The reaction Si-H* + Si2Cl6 → Si-Si(SiCl3)Cl2* + HCl (ligand exchange on a hydrogen-ended surface; SiCl3 = trichlorosilyl) on Si(110):H (one H per top-layer Si) (calculated in a cell of 1.25 square nanometers) was studied in HSE06-D3(BJ)//r²SCAN+rVV10 (remark: not checked against measurements), where its adsorption energy before reaction (negative if bound) equals -0.55 eV, its reaction energy (from the separated reactants to the separated products) equals 0.44 eV, its reaction energy (from the separated reactants to the separated products, at the best site found) equals 0.35 eV, its reaction energy (from the separated reactants to the adsorbed products, before desorption) equals 0.20 eV and its desorption energy of the gaseous product equals 0.23 eV.

A complex of a missing N atom and C incorporated on the Si sublattice (v_N–C_Si) in beta-silicon nitride (nitrogen site having 3 silicon neighbours, mean distance 1.74 Å, excess of spin-up over spin-down worth 1 μB at charge -2 and 0 μB at charge -3, charge -3 relaxed to a metastable form) was studied in HSE06 (remark: the same atoms are lower as another defect; such energies were too low in their lab check), where its vertical photoionization energy (electron release from charge -3) equals 0.97 eV and its vertical emission energy if radiative (hole capture at charge -3) equals 4.80 eV.

a near-interfacial O_i defect in a heterostructure of a-Al2O3 on bixbyite In2O3(001) (0.0 Å into the amorphous Al2O3 from interface 2, bonded to 2 Al + 1 O at charge +2, bonded to 4 In at charge -2) was studied in r²SCAN (remark: one site in one model; one charge is only metastable; the glass itself may hold the carrier; the same calculation in HSE06 missed its lab check), where its transition level above valence band of bixbyite In2O3 (+1/0) equals 0.52 eV.

an AbbA CbA HfSSe/GaSe bilayer, HfSSe on top with its S plane facing GaSe, then Hf, then Se (registry given bottom first, anions in caps, strained to a shared lattice constant a) was studied in rev-vdW-DF2 with spin-orbit coupling (remark: not checked against measurements), where its valence band maximum relative to the vacuum above (at Γ) equals -5.918 eV, its share of the valence band maximum on layer 1 from the bottom equals 2 %, its share of the valence band maximum on layer 2 from the bottom equals 98 %, its conduction band minimum relative to the vacuum above (at M) equals -5.199 eV, its share of the conduction band minimum on layer 1 from the bottom equals 1 % and its share of the conduction band minimum on layer 2 from the bottom equals 99 %.

the second transition state in the aqueous cleavage of the Si-O bond of SiF3-OZr(OH)3 (a cluster model of a silicate of Zr) by F⁻ (3 further explicit waters, etchant at 1 mol/L, associative path; at this point: 2 H transfers) was studied in ωB97M-V/SMD//B3LYP-D4, where its Si-O Wiberg bond order (bond to the leaving group) equals 0.73, its intrinsic atomic orbital charge on the central Si equals 2.03 e and its intrinsic atomic orbital charge on the leaving O equals -0.95 e.

A complex of interstitial H and Y incorporated on the Zr sublattice (H_i–Y_Zr) in baddeleyite (zirconia) (charge -1, spin 1/2, about C1 symmetry, nucleus: Zr with 7 O at 2.03 to 2.29 Å, 3.32 Å from the atom with the most spin) was studied in r²SCAN on HSE06 geometries (remark: not checked against measurements; this charge is never the stable one), where its quadrupole coupling eQVzz/h of ⁹¹Zr equals -22.0 MHz.

An oxygen divacancy (v_O–v_O) in IGZO (InGaZnO4) [P2/m] (Ga and Zn ordered in rows, charge +1, spin 1/2, on the O site with 3 In and 1 Zn at a mean 2.12 Å and the O site with 3 In and 1 Zn at a mean 2.12 Å, about C2h symmetry, nucleus: O with 2 Ga at 1.90 to 1.91 Å and 1 Zn at 1.95 Å, 3.21 Å from the atom with the most spin, mean of 2 alike) was studied in PBEsol on HSE06 geometries (remark: this charge is never the stable one), where its isotropic ¹⁷O hyperfine coupling a equals -27.8 MHz, its axial ¹⁷O hyperfine coupling b (A∥ = a + 2b) equals -1.95 MHz, its quadrupole coupling eQVzz/h of ¹⁷O equals 5.40 MHz and its net spin on the atom (in its Voronoi cell) equals 0.021 electrons.

Within r²SCAN+rVV10, NH2 on the clean TiO2-terminated tetragonal SrTiO3(001) surface (molecular adsorption, coverage 0.83 nm⁻²) (remark: not checked against measurements; the real surface's reconstruction is left out) is found to have an adsorption energy (negative if bound) of -1.20 eV.

Within optB88-vdW//rev-vdW-DF2, AlI3 adsorbed on Al-terminated θ-CuAl2(001) precovered with 2.2 acac per nm² (1.83 nm² cell, acac: acetylacetonate) (remark: the same calculation in rev-vdW-DF2 missed its lab check on clean surfaces; the layer rearranges into a higher form than its reference, and a lower one may exist; the layer has a lower arrangement that the search missed) is found to have an adsorption energy (negative if bound) of -1.55 eV.

Cl incorporated on the N sublattice (Cl_N) in aluminum nitride (AlN) (μ_tot(q = +2) = 0 μB, μ_tot(q = +1) = 1 μB) was studied in r²SCAN (remark: such values missed their lab check), where its relaxation energy (charge +2, from the geometry of charge +1) equals 1.37 eV, its Huang Rhys factor (charge +2, from the geometry of charge +1) equals 24, its effective phonon energy (charge +2, along the +2/+1 configuration coordinate) equals 52 meV, its effective phonon energy (charge +1, along the +2/+1 configuration coordinate) equals 54 meV and its emission width at 0 K (hole capture at charge +1) equals 0.67 eV.

Within r²SCAN ΔSCF on r²SCAN+rVV10 geometries, an N atom (bonded to 2 C and Hf) of intact adsorbed HfCp(NMe2)3 on F-terminated amorphous HfO2 (6.7 F nm⁻²) (surface concentration Γ = 0.84 nm⁻²) (remark: its lab check passed, but had no case like this; one small patch, and a learned potential made the glass; the surface is metastable, as it has a lower form) is found to have a core-level N 1s binding energy (from the vacuum level of the adsorbate-free surface, calibrated to one measured line) of 403.69 eV.

A complex of a C self-interstitial and vanadium incorporated on the Si sublattice in 4H-silicon carbide (4H polytype, charge +2, spin 1/2, on the quasi-cubic site of Si, about Cs symmetry, nucleus: Si with 4 C at 1.86 to 1.92 Å, 3.55 Å from the atom with the most spin, mean of 2 alike) was studied in PBEsol on HSE06 geometries, where its net spin on the atom (in its Voronoi cell) equals 0.032 electrons.

Within RPBE//rev-vdW-DF2, the reaction 1/2 [CoCl2]2(g) + 5 SiH3Cl(g) → CoSi2(s) + 1/2 SiCl4(g) + 5/2 SiCl2(g) + 15/2 H2(g) (remark: this method missed its lab check, putting depositions too far uphill) is found to have an electronic reaction energy of 0.17 eV, a reaction free energy with each gas at 1 bar (200 °C) of -2.64 eV, a reaction free energy with each gas at 1 bar (300 °C) of -3.15 eV and a reaction free energy with each gas at 1 bar (400 °C) of -3.67 eV.

a 6-atom Pd cluster on a free monolayer of MoS2, with one top S in 16 missing (lowest form found, unreacted with the surface) was studied in PBEsol (remark: the same calculation in r2SCAN+rVV10 missed its lab check), where its energy per atom relative to the bulk metal equals 0.98 eV and its binding energy per atom against free atoms (positive if bound) equals 3.47 eV.

Within PBEsol on HSE06 geometries, a complex of N incorporated on the O sublattice and N incorporated on the O sublattice (N_O–N_O) in cassiterite (tin dioxide) (charge +2, spin 1, about C1 symmetry, nucleus: Sn with 5 O at 2.01 to 2.06 Å and 1 N at 2.34 Å, 2.34 Å from the atom with the most spin) (remark: the isotropic part lacks core polarization) is found to have an isotropic ¹¹⁹Sn hyperfine coupling a of -418 MHz and an axial ¹¹⁹Sn hyperfine coupling b (A∥ = a + 2b) of -22.6 MHz.

The reaction O-H* + Ti(NMe2)4 → O-Ti(NMe2)3* + HNMe2 (first ligand exchange) on hydroxylated (0001) surface of hexagonal La2O3 with 10.0 OH groups per nm² (cell cross-section 1.20 nm² parallel to the surface) was studied in rev-vdW-DF2//r²SCAN+rVV10 (remark: not checked against measurements), where its adsorption energy before reaction (negative if bound) equals -1.03 eV, its reaction energy (from the separated reactants to the separated products) equals -1.36 eV, its reaction energy (from the separated reactants to the separated products, at the best site found) equals -1.64 eV, its reaction energy (from the separated reactants to the adsorbed products, before desorption) equals -1.54 eV and its desorption energy of the gaseous product equals 0.17 eV.

Within r²SCAN, a Zn atom (bonded to 4 O; 3.71 Å from the defect) at an O vacancy (charge +2; the missing O was bonded to 2 Ga and 1 Zn; nearest metals Ga at 3.0 Å, Zn at 3.0 Å, Ga at 3.0 Å, Ga at 3.0 Å and Ga at 3.7 Å) in amorphous Ga-Zn oxide (Ga:Zn = 1:1) (remark: such values missed their lab check; a learned potential made the glass; includes a lasting rearrangement of the glass) is found to have a quadrupole coupling C_Q of ⁶⁷Zn of 17.5 MHz and a field-gradient asymmetry η of 0.70.

Within HSE06+D3(BJ) + transition-state theory with a kT/h prefactor, an S vacancy near the interface of a-HfO2 on ML WS2 (1.5 Å into the monolayer WS2 from interface 2, total charge +1, reaction: H in the S vacancy → the vacancy + H on a nearby anion) (remark: one path at one site in one model; not checked against measurements) is found to have a log10 of the zero-point-corrected forward rate per second (at 125 °C) of -11.1 and a log10 of the zero-point-corrected forward rate per second (at 400 °C) of -1.0.

Within r²SCAN on r²SCAN+rVV10 geometries, a C atom (in C4H13N2O3Si; bonded to 3 H and N; one of 4 alike) of the adsorbed product of the step O-SiH(NMe2)2* + O3 → O-Si(NMe2)2(OOOH)* (earlier: SiH(NMe2)3 binds at O-H and loses NMe2 as HNMe2) on (101) face of alpha-cristobalite SiO2 carrying 4.9 hydroxyls per square nanometre as single silanols (surface concentration Γ = 0.61 nm⁻²) (remark: the product may have lower forms) is found to have a Bader charge of C (ground state) of 0.30 e, a Bader charge of C (with the core hole, counting its charge) of -0.77 e, an adsorbate's gain of Bader electrons with the core hole (which overstates the charge transfer) of 0.07 and a range of the initial-state C 1s shifts over the like atoms (highest less lowest) of 0.38 eV.

The nearest metal to an H on metal at an O vacancy holding two H (charge +2) in amorphous In-Ga-Zn-O (In:Ga:Zn = 2:1:3) was studied in LAK ΔSCF on r²SCAN geometries (remark: not checked against measurements; a learned potential made the glass; without the cell's charged background, about 0.2 eV higher per unit of positive charge; some sites include a lasting rearrangement of the glass), where its core-level In 3d binding-energy shift (relative to its element's mean in the defect-free film, mean over 4 sites where that is In) equals 0.26 eV, its core-level In 3d binding-energy shift (relative to its element's mean in the defect-free film, lowest of 4 sites where that is In) equals 0.13 eV and its core-level In 3d binding-energy shift (relative to its element's mean in the defect-free film, highest of 4 sites where that is In) equals 0.41 eV.

Within HSE06 ΔSCF on r²SCAN+rVV10 geometries, a surface Ti atom (bonded to 6 O; 1.5 Å below the adsorbate-free surface's top heavy atom) beside intact adsorbed SiH2Cl2 on hydroxylated anatase TiO2(001) surface (4.7 terminal OH/nm²) (surface concentration Γ = 0.78 nm⁻²) (remark: its lab check passed, but had no case like this; the real surface's full reconstruction is left out; partly dissociated, with a bond stretched by over 18%; its calibration, in a metal, may not carry over; less sure for a transition metal in a compound) is found to have a core-level Ti 2p3/2 binding energy (from the vacuum level of the adsorbate-free surface, calibrated to one measured line) of 463.64 eV.

Within rev-vdW-DF2, an ordered monolayer of C6H6O (R-OH → RO* + H*, R = phenyl, H* on a surface anion) on clean (110) facet of RuO2 (grafting density 3.4 molecules/nm², 2 per simulation cell) (remark: not checked against measurements; r2SCAN+rVV10's magnetism here may be an artefact) is found to have a work function of the uncoated surface of 5.68 eV.

Within r²SCAN with a full core hole, an O atom (neighbours Zn at 1.96 Å (which has 4 O), In at 2.11 Å (5 O), In at 2.19 Å (6 O), In at 2.22 Å (6 O)) in amorphous indium zinc oxide with an atomic In:Zn ratio of 5:1 (pristine structure from quench run 3, 1 eV line broadening, absolute energy scale set by the measured peak of ZnO) (remark: not checked against measurements; a learned potential made the glass) is found to have a peak cross-section of the O K-edge absorption (1st of 3 peaks) of 1.11 Mb, a peak cross-section of the O K-edge absorption (2nd of 3 peaks) of 0.77 Mb and a peak cross-section of the O K-edge absorption (3rd of 3 peaks) of 0.71 Mb.

One H2O molecule in vitreous MgAl2O4 (energetically preferred site in one glass model, centered 2.03 Å from the nearest atom of the unperturbed network, closest approach H–O at 1.47 Å) was studied in r²SCAN on r²SCAN+rVV10 geometries (remark: not checked against measurements; a learned potential made the glass; bonds of the glass change; for the intact gas, which may also react with the glass), where its solution energy (from the free gas, negative if bound) equals -0.39 eV.

Within HSE06, an O vacancy with extra F near the Si(001)/SiO2 interface, model 3 (0.4 Å into the a-SiO2 from interface 1) (remark: one site in one model; the passivant doesn't stay bonded at the defect; its rebonding leaves an atom further out short of a bond; its depth differs with its charge; not checked against measurements) is found to have a binding energy (positive if bound) relative to interstitial F 5.2 Å into the amorphous SiO2 (Fermi level at mid-gap of Si) of 1.42 eV and a binding energy (positive if bound) relative to interstitial F 5.2 Å into the amorphous SiO2 (Fermi level at the CBM of Si) of 0.89 eV.

Within HSE06, Cd on C's site in C [Fd-3m] (charge +1, spin 3/2, about Td symmetry, nucleus: C with 4 C at 1.52 to 1.54 Å, 3.66 Å from the atom with the most spin, mean of 12 alike) is found to have a principal ¹³C hyperfine value (smallest in size) of 1.55 MHz, a principal ¹³C hyperfine value (middle in size) of 1.67 MHz, a principal ¹³C hyperfine value (largest in size) of 3.34 MHz and a core-polarization part of the isotropic ¹³C hyperfine coupling of -0.45 MHz.

the reaction Si2H6* → 2 SiH3* on Ni-terminated δ-Ni2Si(100) (axes b < a < c) precovered with 2.9 PF3 per nm² (1.05 nm² of surface per periodic cell) was studied in harmonic transition-state theory on RPBE//rev-vdW-DF2 (remark: the barrier may be too high, as the path starts above the reactants' lowest state; the saddle has no imaginary mode on a rigid slab; the layer rearranges into a higher form than its reference, and a lower one may exist; the barrier may be too low, as DFT didn't follow the whole path; an earlier saddle may be higher), where its log10 of the reaction probability per collision from the gas (300 °C, if the layer doesn't block it) equals -1.3.

A Cl atom (in Cl3Ta; bonded to Ta) of the adsorbed product of the step O-H* + O-TaCl4* → (O)2TaCl3* + HCl (earlier: TaCl5 binds at O-H and loses Cl as HCl) on hydroxylated α-Al2O3(0001), with 15.3 bridging OH per nm² (coverage 0.73 per nm²) was studied in HSE06 ΔSCF on r²SCAN+rVV10 geometries (remark: not checked against measurements; the product may have lower forms), where its core-level Cl 2p3/2 binding-energy shift (relative to Cl bonded to Ta in gaseous TaCl5, a mean over 5 such atoms) equals -2.72 eV.

Within PBEsol ΔSCF on r²SCAN+rVV10 geometries, a surface O atom (bonded to 2 Ga, and to Al of the adsorbate; 0.4 Å above the adsorbate-free surface's top heavy atom) beside reacted AlCl3 (split into AlCl2 (on Ga and O) and Cl (on Ga)) on bare β-Ga2O3(010) (coverage 0.73 per nm²) (remark: its lab check passed, but had no case like this; the surface is metastable, as it has a lower form; other products may be lower) is found to have a core-level O 1s binding energy (from the vacuum level of the adsorbate-free surface, calibrated to one measured line) of 537.90 eV and a core-level O 1s binding-energy shift (relative to the substrate's own line) of 1.48 eV.

Within RPBE, a single Pt adatom on Mg(0001) (remark: the same calculation in r2SCAN+rVV10 missed its lab check on metal adatoms; the adatom is metastable, as it's lower once it enters or rearranges the surface) is found to have an adsorption energy from the free atom (negative if bound) of -5.130 eV.

[Cr(C4H5O6)(H2O)4]²⁺ in aqueous solution (octahedral, quartet, ligand bound by 1 alcohol OH and 1 carboxyl O, protonated at alcohol O, carboxyl O and coordinated alcohol O; ligand, in any protonation state: L-tartrate) was studied in B3LYP-D4/C-PCM with no outer waters, where its O-H bond length of the most positive H equals 0.974 Å, its zero-point energy equals 545.1 kJ/mol and its coordination number of Cr equals 6.

the gas-phase silylation Ir(hfac)(CO)2 + Si2H6 → Ir(SiH3)(CO)2 + SiH3OC(CF3)(CHC(CF3)(O)) (hfac: hexafluoroacetylacetonate) was studied in PBE0-D3(BJ)//ωB97X-D3(BJ) (remark: not checked against measurements), where its transition-state enthalpy at 298 K (relative to the separated reactants, singlet path, step 2 of 2) equals 61.8 kJ/mol.